Formula	Symmetry	Theory	Remark	Magnetic moment [μB/atom]
IrMg$_3$O$_6$	R-3	r²SCAN	the magnetic order is undecided	0.00
W$_4$YB	Cm	r²SCAN	the magnetic order is undecided	0.00